Simulation summary

Task: estimate the MACE-MPA-0 (machine-learned potential) result for Ru3ZnSiGe (I4/mmm) (remark: doubtful: the cell and its end members may not have kept one structure).
Answer: mixing energy relative to Ru3ZnSi2 and Ru3ZnGe2 in the P4/mmm structure 9.037 meV/atom